Formula & Symmetry & Case & Theory & Remark & Surface energy σ [J/m²] \\
\hline
Y$_2$S$_2$Se(010) & Immm, no. 71 & film thickness 10.7 Å & SevenNet-l3i5 (machine-learned potential) & - & 0.41 \\
HfNbCSn(11$\bar{2}$0) & P$\bar{3}$m1, no. 164 & film thickness 4.9 Å & MACE-MPA-0 (machine-learned potential) & - & 1.93 \\
NbSi(001) & P2$_1$3, no. 198 & film thickness 5.0 Å & hybrid DFT (HSE06) & doubtful: it includes the strain energy of another functional's geometry & 2.05 \\
BaAuSn$_3$(100) & I4mm, no. 107 & film thickness 5.0 Å & HSE12+SOC & doubtful: it includes the strain energy of another functional's geometry & 0.53 \\
Ca$_4$N$_2$ClI(11$\bar{2}$0) & R$\bar{3}$m, no. 166 & film thickness 9.2 Å & PET-OMAD-S (machine-learned potential) & - & 0.81 \\
Pd$_2$Bi(10$\bar{1}$0) & P$\bar{6}$2m, no. 189 & film thickness 20.0 Å & hybrid DFT (HSE06) & doubtful: it includes the strain energy of another functional's geometry & 0.82 \\
BaPt4Si4 & I4/m & (100) surface, 4.2 Å film & hybrid DFT (HSE06) & doubtful: it includes the strain energy of another functional's geometry & 1.22 \\
Pd$_3$Te$_2$(0001) & R32, no. 155 & film thickness 10.6 Å & HISS & doubtful: it includes the strain energy of another functional's geometry & 1.16 \\
Hf$_2$TiNbN$_4$(11$\bar{2}$0) & R3m, no. 160 & film thickness 6.2 Å & MACE-MPA-0 (machine-learned potential) & - & 2.29 \\
TiTaWAl(110) & P4mm, no. 99 & film thickness 4.6 Å & DFT (PBEsol) & - & 2.44 \\
Ti$_2$ZnAl$_3$(10$\bar{1}$0) & P6$_3$/mmc, no. 194 & film thickness 8.9 Å & DFT (PBEsol) & - & 1.79 \\
RbO4I & I41/a & (001) surface, 6.5 Å film & HSEsol & doubtful: it includes the strain energy of another functional's geometry & 0.15 \\
Mg4Pt5Al & P4/mmm & (110) surface, 8.3 Å film & DFT (PBEsol) & - & 1.63 \\
FeCoNi$_3$(11$\bar{2}$0) & R3m, no. 160 & film thickness 8.6 Å & DFT (LDA) & doubtful: it includes the strain energy of another functional's geometry & 3.39 \\
Y$_6$AuAg$_5$(001) & P2/m, no. 10 & film thickness 7.6 Å & hybrid DFT (HSE06) & doubtful: it includes the strain energy of another functional's geometry & 1.10 \\
V4WIr5 & P4/mmm & (110) surface, 5.8 Å film & hybrid DFT (HSE06) & doubtful: it includes the strain energy of another functional's geometry & 3.45 \\